Computed values

CdGeN<sub>2</sub> (R3m) was studied in HSE06+D3(BJ), where its density of states within about 0.2 eV of the Fermi level equals 0.074 states/eV per atom.

PbSi<sub>6</sub>C<sub>7</sub> (I-4m2) was studied in GFN1-xTB (tight binding), where its theoretical band gap equals 1.87 eV.